DFT results

Formula, Symmetry, System, expt., Functional, Result
Nb1 O8 Se2 Y1, P21/c, -, -, r²SCAN's bands fitted to HSE06's (with spin-orbit coupling), Eg of the adopted band structure in HSE06 with spin-orbit interaction 5.17 eV
Mn1 Se4 Sn1 Tl2, I-42m, -, -, r²SCAN+rVV10, heat of formation -0.6 eV per atom
In1 S3 Sb1, Pnma, -, -, r²SCAN+rVV10, "Λ at κ_cum/κL = 0.5 (r2SCAN phonon BTE, 300 K) 9.4 nm; direction-averaged phonon thermal conductivity of the isotopically pure crystal at 300 K from the Boltzmann transport equation with r2SCAN 1.44 W m-1 K-1; fractional four-phonon contribution to the inverse lifetime of heat-carrying phonons at 300 K from Boltzmann transport theory at the r2SCAN level 9.0 %; largest eigenvalue of κ_lat (r2SCAN, phonon BTE, T = 300 K) 2.60 W m-1 K-1"
As1 Te1 Y1, Pnma, -, -, r²SCAN+rVV10, "largest eigenvalue of κ_lat (r2SCAN, phonon BTE, T = 300 K) 7.24 W m-1 K-1"
M-fergusonite praseodymium niobate, -, -, -, HSE, ρ 6.04 g/cm3; energy relative to the most stable decomposition products -93 meV per atom
C1 Hf2 N4, P-3m1, -, -, r²SCAN, r2SCAN-calculated ε_inf 5.95
As1 Ge1 W1, C2/m, -, -, GGA-PBEsol, ρ 11.07 g/cm3; energy relative to the most stable decomposition products -8 meV per atom; N(EF) 0.13 per eV per atom
Ga2 Ta1, Cmcm, -, -, optB86b-vdW, V/N 16 Å3/atom
CaSc2Te4, C2/m, temperature: 300, -, r²SCAN+rVV10, κL along c at 300 K (r2SCAN-BTE) 3.75 W m-1 K-1
cesium bismuthide, Fm-3m, -, band gap = 0.55 eV (β), evGW0, calculated band gap 1.4 eV
triiron phosphide, Fm-3m, -, -, "r²SCAN, with independent particles", 365 nm k value of the film 2.79; index of refraction of the film at 365 nm 2.60
Sc4Ni2InSi4, C2/m, -, -, anisotropic Eliashberg theory in PBEsol, Tc obtained by solving the anisotropic Eliashberg equations 0.0 K
N2 Ta1 Zr3, R-3m, -, -, r²SCAN, G-modulus 77 GPa; Young modulus 204 GPa
Li4 Ni3 O16 Sb2 Ti3, C2/m, -, -, r²SCAN+U, maximum on-site magnetic moment 1.69 μB; saturation magnetization 0.00 T; energy of the lowest non-ferromagnetic order relative to the ferromagnetic state -4 meV per magnetic atom
O13 Ti8, P-1, -, -, r²SCAN+U+rVV10, heat of formation -3.2 eV per atom
Bi1 Sc4 Te3, P-6m2, -, -, r²SCAN+rVV10, G-modulus 40 GPa; Young modulus 99 GPa
CaNb3O6, Immm, -, -, HSE, V/N 12 Å3/atom
calcium indate, Fd-3m, -, -, phonons at Γ and the response to a field (r²SCAN), "relative permittivity εr (static, AMSET input) 9.3; effective polar optical phonon energy ħω_po 68 meV"
In1 Mn2 Ti3, P4/mmm, -, -, r²SCAN, spectral width of the hyperbolic region 0.05 eV; CIELAB chroma C*ab 2; perceptual lightness L* 82; red–green coordinate a* -1; CIELAB b* -1; minimum plasma energy over polarizations 1.28 eV
As1 Hf4 Ni1, I422, -, -, r²SCAN, net magnetization 0.0 Bohr magnetons per atom
Cd5 S1 Te4, I-4, "temperature: 600, bands: hse06, carriers: electrons, doping: 19", -, r²SCAN's bands fitted to HSE06's (with spin-orbit coupling), Eg of the adopted band structure in HSE06 with spin-orbit interaction 1.28 eV
Cu3 Lu1 S3, R-3, -, -, r²SCAN, r2SCAN-calculated ε_inf 8.67
As2 Ca1 Cu2, I4/mmm, -, -, r²SCAN, heat of formation -0.6 eV per atom
Sb4 Sn3, R-3m, -, -, r²SCAN+rVV10, V/N 29 Å3/atom
Cu2 Ga2 S1 Se3, C2, -, -, "strained cells' levels (r²SCAN, without spin-orbit coupling)", hole deformation potential Ξh 2.0 eV
Al1 In3 O6, Ia-3, -, -, r²SCAN, net magnetization 0.0 Bohr magnetons per atom
Pr2Pd3Ge5, Ibam, (010) surface, -, r²SCAN, E_surf 1.1 J m-2
infinite-layer NdNiO2, -, (0 0 1) surface plane, -, r²SCAN, E_surf 1.3 J m-2
Ge1 O6 Ti2, P-31m, -, -, B3LYP, net magnetization 0.0 Bohr magnetons per atom
In1 Pd2 Sm2, P4/mbm, (2 0 1) surface plane, -, r²SCAN, vacuum work function 3.4 eV
AgMg2GaTe4, I-42m, -, -, Boltzmann equation in r²SCAN, "fraction of the phonon thermal conductivity carried by interband tunneling at 300 K (r2SCAN BTE) 2.72 %; ratio of maximum to minimum directional lattice thermal conductivity at 300 K from the Boltzmann transport equation with the r2SCAN functional 1.01; lattice contribution to the thermal conductivity along the least conducting axis at 300 K, calculated by solving the BTE with the r²SCAN functional 2.70 W m-1 K-1; mean phonon Γ/ω at 300 K (r2SCAN BTE) 1.52 %; mean phonon thermal conductivity at 300 K calculated with the r2SCAN functional 2.71 W m-1 K-1"
Be1 Hg3 S4, I-42m, -, -, rev-vdW-DF2, ρ 6.81 g/cm3; energy relative to the most stable decomposition products 51 meV per atom